DFT results

With r²SCAN+rVV10, we obtain for the reaction O-H* + Ga(NMe2)3 → O-Ga(NMe2)2* + HNMe2 (first ligand exchange) on hydroxylated α-Al2O3(0001), with 15.3 bridging OH per nm² (1.37 nm² cell) (remark: not checked against measurements) a reactant adsorption energy (negative if bound) of -1.72 eV and an E_rxn at the preferred site among those considered (non-interacting reactants to non-interacting products) of -1.41 eV.